Q: What does r2SCAN on HSE06 geometries give for an In-on-Hf substitution complexed with an In-on-Hf substitution in monoclinic hafnium oxide (charge -1, spin 1/2, about C1 symmetry, nucleus: Hf with 7 O at 2.01 to 2.26 Å, 3.65 Å from the atom with the most spin) (remark: this charge is never the stable one; the isotropic part lacks core polarization)?
A: The isotropic ¹⁷⁷Hf hyperfine coupling a is -2.28 MHz and the axial ¹⁷⁷Hf hyperfine coupling b (A∥ = a + 2b) is 0.03 MHz.